With r2SCAN, we obtain for Yb₂IrGe₂ (#12) an Ir–Ge nearest-neighbor distance of 2.46 Å and an Yb–Ge nearest-neighbor distance of 2.99 Å.